{"compound": "(11-20) MgCd3ZnTe5 surface", "space_group": "R3m", "system": "thickness t = 6.8 Å", "method": "HSE", "calculated VBM–CBM gap [eV]": 2.46}
{"compound": "Ti5Al2N3", "space_group": "R-3m", "system": "neutral Ti interstitial, 40-atom cell, from the pure elements", "method": "LDA", "remark": "doubtful: it includes the strain energy of another functional's geometry", "formation energy [eV]": 3.57}
{"compound": "Zr4TiC5", "space_group": "R-3m", "method": "r²SCAN", "lattice parameter a [Å]": 3.286, "cell length c [Å]": 40.10}
{"compound": "Y3Rh2NiIn3", "space_group": "P31m", "system": "Lu at the Y position (Lu(Y)), 1-in-9 replacement", "method": "BEEF-vdW", "remark": "doubtful: it includes the strain energy of another functional's geometry", "substitution energy [eV]": 0.16}
{"compound": "HfCoAl", "space_group": "P-62m", "system": "(10-10) surface, 5.9 Å film", "method": "HSE", "remark": "doubtful: it includes the strain energy of another functional's geometry", "specific surface energy [J/m2]": 2.32}
{"compound": "YAgS2", "space_group": "P-421m", "system": "neutral missing Y atom (v(Y)), 32-atom supercell", "method": "DD-PBE0", "remark": "doubtful", "cell spin magnetic moment [μ_B]": 1}
{"compound": "CuNiO2", "space_group": "C2/m", "method": "HSE", "remark": "doubtful", "calculated VBM–CBM gap [eV]": 2.39, "observed": "CuNiO2 (phase not stated): band gap = 2.4 eV (sol-gel film, grain size 115 nm)"}
{"compound": "NbMoCo8Al2", "space_group": "P3m1", "system": "neutral Mo-on-Al antisite (Mo(Al)) (next to 3 Al, 12 Co and 1 Mo), 36-atom supercell", "method": "r2SCAN+rVV10", "remark": "doubtful", "cell spin magnetic moment [μ_B]": 41.84}